| crystal | symmetry | case | theory | remark | result |
|---|---|---|---|---|---|
| cubic RuPdSi | F-43m, No. 216 | - | SCAN | - | near-Fermi-level density of states (DOS, window half-width ≈ 0.2 eV) 0.649 states/eV per atom; avg. Fermi velocity v<sub>F</sub> 5.522 10⁵ m/s |
| IrIn6 | P4/mmm | +1.5% biaxial strain in the (110) plane | r²SCAN | doubtful | near-Fermi-level density of states (DOS, window half-width ≈ 0.2 eV) 0.457 states/eV per atom |
| tetragonal Cu<sub>2</sub>HgPbS<sub>4</sub> | I-42m, No. 121 | at 3 GPa | WC | - | near-Fermi-level density of states (DOS, window half-width ≈ 0.2 eV) 0.226 states/eV per atom |
| L12 Pt3In | Pm-3m | - | WC | - | near-Fermi-level density of states (DOS, window half-width ≈ 0.2 eV) 0.771 states/eV per atom; avg. Fermi velocity v<sub>F</sub> 3.887 10⁵ m/s |
| NbVTa2 | Fm-3m | on the lattice of NbVMo2 | rev-vdW-DF2 | - | near-Fermi-level density of states (DOS, window half-width ≈ 0.2 eV) 1.425 states/eV per atom; avg. Fermi velocity v<sub>F</sub> 4.942 10⁵ m/s |
| Pd5In | R32 | - | r²SCAN | - | near-Fermi-level density of states (DOS, window half-width ≈ 0.2 eV) 0.731 states/eV per atom |
| In | Pm-3n | - | HSE06 | doubtful: the k-mesh, or the interpolation on it, may be too coarse | near-Fermi-level density of states (DOS, window half-width ≈ 0.2 eV) 0.459 states/eV per atom |
| Hf2ZrN | Immm | on the lattice of Hf2TiN | HSE06 | - | near-Fermi-level density of states (DOS, window half-width ≈ 0.2 eV) 0.361 states/eV per atom; avg. Fermi velocity v<sub>F</sub> 5.190 10⁵ m/s |
| tetragonal CuAu<sub>2</sub>Zn | P4/mmm, No. 123 | - | AM05 | - | near-Fermi-level density of states (DOS, window half-width ≈ 0.2 eV) 0.304 states/eV per atom |
| monoclinic Ti<sub>2</sub>CrMn<sub>2</sub>Fe | C2/m, No. 12 | - | EV93 | doubtful | near-Fermi-level density of states (DOS, window half-width ≈ 0.2 eV) 0.793 states/eV per atom; spin polarisation near the Fermi level 9.87 %; maximum site-projected spin moment 1.875 μB |
| hexagonal Sc<sub>3</sub>CoAl<sub>3</sub>Ge<sub>2</sub> | P-62m, No. 189 | - | LDA | - | near-Fermi-level density of states (DOS, window half-width ≈ 0.2 eV) 0.317 states/eV per atom |
| tetragonal HfAlC<sub>2</sub> | P4/mmm, No. 123 | - | AM05 | - | near-Fermi-level density of states (DOS, window half-width ≈ 0.2 eV) 0.588 states/eV per atom; avg. Fermi velocity v<sub>F</sub> 4.483 10⁵ m/s |
| hexagonal Hf<sub>4</sub>C<sub>2</sub>SbTe | P-6m2, No. 187 | - | rev-vdW-DF2 | - | near-Fermi-level density of states (DOS, window half-width ≈ 0.2 eV) 0.337 states/eV per atom |
| tetragonal Sn<sub>2</sub>PbSi | I-42d, No. 122 | +2% uniaxial strain along [110], other dimensions held | HSE06 | - | near-Fermi-level density of states (DOS, window half-width ≈ 0.2 eV) 0.025 states/eV per atom; strain energy 3.497 meV per atom; tension-positive uniaxial stress 1.688 GPa |
| iridium | - | - | TM | - | near-Fermi-level density of states (DOS, window half-width ≈ 0.2 eV) 0.899 states/eV per atom; avg. Fermi velocity v<sub>F</sub> 7.979 10⁵ m/s |
| tetragonal Ti<sub>2</sub>CuGe | P4/mmm, No. 123 | +1% biaxial strain in the (001) plane, other dimensions held | optPBE-vdW | - | near-Fermi-level density of states (DOS, window half-width ≈ 0.2 eV) 1.035 states/eV per atom; avg. Fermi velocity v<sub>F</sub> 2.436 10⁵ m/s; strain energy 2.217 meV per atom; mean in-plane stress (negative in compression) 2.433 GPa |
| rhombohedral SrAg<sub>2</sub>Au | R3m, No. 160 | - | r2SCAN+SOC | - | near-Fermi-level density of states (DOS, window half-width ≈ 0.2 eV) 0.319 states/eV per atom; avg. Fermi velocity v<sub>F</sub> 7.851 10⁵ m/s |
| tetragonal LuSc<sub>3</sub>N<sub>4</sub> | P4/mmm, No. 123 | - | PBEsol | - | near-Fermi-level density of states (DOS, window half-width ≈ 0.2 eV) 0.040 states/eV per atom; Hill-averaged shear modulus G<sub>H</sub> 161.0 GPa; Hill-averaged Young's modulus 382.1 GPa; second-order elastic constant C<sub>11</sub> 416.0 GPa; second-order elastic constant C<sub>12</sub> 93.89 GPa; second-order elastic constant C<sub>13</sub> 97.00 GPa |
| tetragonal Ta<sub>3</sub>Sc<sub>2</sub>Zn | P4/mmm, No. 123 | - | PBEsol | - | near-Fermi-level density of states (DOS, window half-width ≈ 0.2 eV) 0.979 states/eV per atom |
| tetragonal ordered In<sub>0.25</sub>Al<sub>0.75</sub>Sb | I4/mmm, No. 139 | - | HSE06 | - | near-Fermi-level density of states (DOS, window half-width ≈ 0.2 eV) 0.505 states/eV per atom |
| trigonal HfMoS<sub>2</sub>Te<sub>2</sub> | P3m1, No. 156 | - | r2SCAN+rVV10 | - | near-Fermi-level density of states (DOS, window half-width ≈ 0.2 eV) 0.294 states/eV per atom |
| RuPt | P4/mmm | on the lattice of CoPt | PBEsol | - | near-Fermi-level density of states (DOS, window half-width ≈ 0.2 eV) 1.158 states/eV per atom; avg. Fermi velocity v<sub>F</sub> 5.706 10⁵ m/s |
| monoclinic PtNb<sub>2</sub>S<sub>4</sub>Se<sub>2</sub> | C2/m, No. 12 | - | vdW-DF-C09 | - | near-Fermi-level density of states (DOS, window half-width ≈ 0.2 eV) 0.185 states/eV per atom |
| tetragonal WRh | P4/mmm, No. 123 | - | LDA | - | near-Fermi-level density of states (DOS, window half-width ≈ 0.2 eV) 0.462 states/eV per atom; avg. Fermi velocity v<sub>F</sub> 7.823 10⁵ m/s; direction-averaged Drude plasma frequency 7.427 eV; ω<sub>p</sub> (basal plane) 7.646 eV; unscreened plasma frequency along c 6.967 eV; directionally averaged resistivity–mean free path product 7.443 10⁻¹⁶ Ω m² |